DFT results

CsCuICl₂ (I4/mcm) / r2SCAN+rVV10, from the optical spectrum / intraband plasma frequency: 2.16 eV
PdAsH (Imma) / GGA-PBEsol / net spin moment: 0.00 μB/atom
CsGeF₃ (R3m) / r2SCAN+rVV10 / ρ: 4.29 g/cc / cohesive energy (E_coh): 4.15 eV atom⁻¹
Li₄H₃ (P4/mmm) / rev-vdW-DF2 / ΔEf: -0.33 eV atom⁻¹
ScAl3C3 (P63/mmc) / r2SCAN, at 0 K, by one route / spontaneous electric polarisation (Ps): 0.0 μC/cm²
ThCo2Si2 (I4/mmm) / r²SCAN / total solar absorptance of a smooth, flat surface: 51 % / −Re(ε)/Im(ε) at a wavelength of 633 nm: 0.00 / reflectance at 633 nm: 41 % / 633 nm reflectivity contrast between light polarizations: 11 points / ratio of the two largest principal plasma energies (smaller/larger): 0.74
Ti₃GaB₂ (R3m) / GGA-PBEsol / resistivity ρ at 300 K: 58.9 μΩ cm
LaCdGeO (P4/nmm) / a learned potential, on a structure that the potential relaxed and DFT didn't / mean atomic volume of the structure optimised with a machine-learned potential and not with DFT: 20.78 Å3/atom / ΔEf with both energy and relaxation from an ML potential instead of DFT: -1.701 eV atom⁻¹ / MLIP energy above competing phases (MLIP-relaxed structure, no DFT relaxation): 74 meV per atom
LuZr₂N (P3m1) / r2SCAN+rVV10 / maximum local magnetic moment: 0.23 μ_B / magnetization: 0.04 T / absolute value of the spin polarization at EF: 70 % / energetic preference for ferromagnetism over the lowest-lying alternative ordering: 5 meV per magnetic atom
LiCaFeAs₂ (P2₁/c) / r²SCAN / volume: 20.5 Å3/atom
La2AgSBr5 (Pm) / r²SCAN / calculated energy gap: 2.64 eV
SrRh₃Pb₅ (P6/mmm) / r²SCAN / ΔEf: -0.20 eV atom⁻¹
Pb4ZnTe5 (P3m1) / r2SCAN with spin-orbit coupling / uniaxial spin fraction at the CB edge (r2SCAN): 50 % / r²SCAN spin-splitting energy ΔE at the CBM: 231 meV / r²SCAN VB-edge uniaxial spin fraction: 50 % / r²SCAN spin-splitting energy ΔE at the VBM: 278 meV / r2SCAN k-linear spin-splitting coefficient at the CBM: 2.26 eV Å
LiTiPd₂ (Fm-3m), wavelength: 633, thickness: 10 / PBEsol, from the optical spectrum / intraband plasma frequency: 5.39 eV
Sc₃HfSe₅ (Cm) / r2SCAN+rVV10, from the optical spectrum / intraband plasma frequency: 3.81 eV
BaTiTeO6 (P312) / HSE / calculated smallest direct band-gap energy Eg,dir: 4.24 eV / ρ: 5.01 g/cc / energy relative to competing phases: -45 meV per atom
SbPO₄ (P2₁/m) / r²SCAN / calculated Kane energy at the minimum direct band gap: 2.55 eV
LuSn₂ (Cmcm) / r2SCAN+rVV10 / volume: 24.6 Å3/atom
Cs₂SrTa₂O₇ (P-1) / r²SCAN / net spin moment: 0.00 μB/atom
NaIrP2O7 (P-31c) / r²SCAN / calculated energy gap: 2.95 eV
LiBeF₃ (Fmmm) / r2SCAN+rVV10 / ε(0): 2.9
MgHgPO4 (P-1) / HSE / calculated smallest direct band-gap energy Eg,dir: 4.21 eV
Li2BeO2 (Pbcn), temperature: 300 / r²SCAN / κL along the highest-κ direction at room temperature (r2SCAN, BTE): 9.15 W m⁻¹ K⁻¹ / r2SCAN-BTE orientationally averaged lattice thermal conductivity at room temperature in the isotopically pure limit: 7.59 W m⁻¹ K⁻¹ / mean phonon Γ/ω (r2SCAN, 300 K): 3.0 % / 4-phonon to total scattering rate ratio for heat-carrying modes (phonon BTE, r2SCAN, 300 K): 13 % / cutoff MFP giving half of the total lattice thermal conductivity at room temperature by the BTE with the r2SCAN meta-GGA: 15.5 nm
Li5NbSi2O9 (P1) / G0W0 with spin-orbit coupling / calculated energy gap: 7.47 eV
AgTe₂ (Pnnm) / r²SCAN / calculated energy gap: 0.00 eV
Zr2BC2 (I4/mmm) / r2SCAN, from the optical spectrum / intraband plasma frequency: 5.52 eV
Sc₂IrPd (Fm-3m) / r²SCAN / phonon-limited resistivity at room temperature along the most conductive direction (r2SCAN): 6.40 μΩ cm / r2SCAN electrical resistivity anisotropy ratio (max/min): 1 / phonon-limited resistivity at 77 K from the Ziman formula (r2SCAN): 1.07 μΩ cm / temperature coefficient of resistivity (TCR) due to electron-phonon scattering at room temperature, calculated with r2SCAN: 0.36 % per K / τ_Drude(300 K): 22.5 fs / r2SCAN plasma frequency: 5.83 eV
V2AlC MAX phase (P63/mmc) / r²SCAN / phonon-limited resistivity at room temperature along the most conductive direction (r2SCAN): 13.72 μΩ cm / r2SCAN electrical resistivity anisotropy ratio (max/min): 4.52 / ρph(77 K) from Ziman's resistivity formula: 1.08 μΩ cm / temperature coefficient of resistivity (TCR) due to electron-phonon scattering at room temperature, calculated with r2SCAN: 0.458 % per K / Drude relaxation time at room temperature (r2SCAN): 15.6 fs / r2SCAN plasma frequency: 4.11 eV
ScP5 (P21/m) / r²SCAN / ΔEf: -0.53 eV atom⁻¹
Na₂Au (I4/mcm) / r²SCAN / hyperbolic window width ΔE: 0.00 eV / metric chroma (C*): 10 / lightness in CIE L*a*b* colour space: 90 / CIE a*: -1 / colour coordinate b*: 10 / minimum plasma frequency over polarization directions: 4.35 eV
LuI₃ (R-3) / a calculation of effective masses (r2SCAN on HSE06+D3's structure, without spin-orbit coupling) / average effective mass of holes: 0.85 m₀ / electron density-of-states effective mass: 6.21 m₀ / electron effective mass in the lightest direction: 0.73 m₀ / energy separation to the next conduction band at the CBM: 0.43 eV / valence-band DOS effective mass: 1.19 m₀ / hole effective mass in the lightest direction: 0.40 m₀
KAg₂As (P4/nmm), gap: own, wavelength: 589, thickness: 500 / r²SCAN / calculated blueshift of the optical absorption onset from the electronic band gap: 0.07 eV / calculated Kane energy at the minimum direct band gap: 7.40 eV / RI at 589 nm: 3.37 / optical anisotropy Δn (589 nm): 0.467